Simulation summary

When Cu3Ga2Se6O18 (space group P2_1/c) is calculated with r²SCAN, the hole mass (along b) is 20 m_e.